Crystal & System & Method & Transition-state Al–Cl bond length for the bond being broken [Å] & Magnitude of the imaginary vibrational wavenumber at the saddle point, slab kept rigid [cm-1] & net Bader charge on the adsorbate in the activated complex [e] & ZPE(TS) − ZPE(reactant state) [eV] \\
\hline
Al(CH$_{3}$)ClF* dissociation to Al(CH$_{3}$)F* + Cl* on the RuAl(110) surface exposing both Al and Ru & - & rev-vdW-DF2 & 2.59 & 91 & -0.14 & -0.01 \\
the reaction Al(dmap)Cl2* → Al(dmap)Cl* + Cl* on Al-terminated Ni2Al3(10-11) & dmap: 1-dimethylamino-2-propoxide & rev-vdW-DF2 & 2.86 & 34 & -1.30 & -0.02 \\